DFT results

HSE predicts that a substitutional Sc impurity at the Zr site (next to 1 Al, 12 Ni and 3 Zr) in Zr3Ni8Al [Cm, No. 8] (1 in 9) (remark: doubtful: it includes the strain energy of another functional's geometry) has a substitution energy of -0.22 eV.
HSE12s gives the (11-20) surface of Li2SrSe2 [P-3m1, No. 164] (12.9 Å film) a theoretical band gap of 3.61 eV.
HSE gives NaB6C [Amm2, No. 38] a theoretical band gap of 2.47 eV.
r²SCAN gives the (110) surface of CdZnS2 [Pmc21] (6.8 Å film) a surface energy of 0.42 J/m².
rVV10 predicts that a substitutional vanadium impurity at the Mo site (next to 1 S, 2 Se and 3 Te) in Mo3S2SeTe3 [Cm, No. 8] (1 in 15) has a substitution energy of -0.10 eV.
HSE predicts that the (010) surface of RbBeCl3 [Cmc21, No. 36] (20.6 Å film) has an electron affinity of 1.29 eV.
GGA-PBEsol gives the (100) surface of GaSb [I-4m2] (13.6 Å film) a work function of 4.36 eV. Measurements on GaSb (F-43m) find a work function of 4 eV (single crystal, (100) face, p-type).
PET-OMat-S (machine-learned potential) gives La4PdPt7Ag2Ga6 [I-42m, No. 121] a transverse speed of sound in a polycrystal of 1.399 km/s and an elastic Debye temperature of 173.3 K.
r²SCAN gives ScZr3Ru4 [R-3m, No. 166] a lattice constant a of 4.589 Å and a lattice constant c of 22.47 Å.
GGA-PBEsol gives NaCrF6 [Fm-3m, No. 225] a volume of 16.8 Å³ per atom.
MACE-MPA-0 (machine-learned potential) predicts that Ti substituting for V (site 1 of 2) in Ta3NbV2C6 [P4mm] (1 in 8) has a substitution energy of -1.66 eV.
r2SCAN+rVV10 gives AlB2 [P6/mmm, No. 191] a density of states within about 0.4 eV of the Fermi level of 0.117 states/eV per atom.
TM predicts that a substitutional Nb impurity at the Ta site in TaIrCoAl [P4mm, No. 99] (1 in 8) has a density of states within about 0.4 eV of the Fermi level of 0.621 states/eV per atom.
PET-OMat-S (machine-learned potential) predicts that the (110) surface of MnRhNiAl [F-43m, No. 216] (4.1 Å film) has a surface energy of 1.79 J/m².
r²SCAN gives the (10-10) surface of CaPtAl [P-62m, No. 189] (11.8 Å film) a work function of 2.56 eV.
r²SCAN predicts that La substituting for V in B2 VRu [Pm-3m] (1 in 16) has a density of states within about 0.4 eV of the Fermi level of 1.324 states/eV per atom.
PET-OMAD-S (machine-learned potential) gives Sr2Hg4In2BiSb [Cm] a formation energy of -0.39 eV per atom.
HSE predicts that SrCoRuGe2 [I-4m2] has a theoretical band gap of 0.00 eV.
r²SCAN gives NdGa6 [P4/nbm] a density of states within about 0.4 eV of the Fermi level of 1.473 states/eV per atom, a spin polarisation near the Fermi level of 82.56 % and a largest spin moment on one atom of 3.072 μB.
HSE predicts that a substitutional Cl impurity at the O site in PtCoO2 delafossite (1 in 14) has a density of states within about 0.4 eV of the Fermi level of 0.271 states/eV per atom.
LDA predicts that NbAs2 [C2/m] (remark: doubtful: it includes the strain energy of another functional's geometry) has a formation energy of -0.59 eV per atom.
r²SCAN predicts that the (110) surface of VIr2Zn [P4/mmm, No. 123] (9.9 Å film) has a surface energy of 2.57 J/m².
CHGNet 0.3.0 (machine-learned potential) gives the (001) surface of Al [P4132] (10.4 Å film) a surface energy of 0.49 J/m². In experiments on Al (Fm-3m), the mean surface energy is 0.98 J/m² (crystal-vapor).
GGA-PBEsol gives a neutral Pb antisite on the Te site in Pb2STe [R-3m, No. 166] (32-atom cell, from the pure elements) a formation energy of 2.32 eV.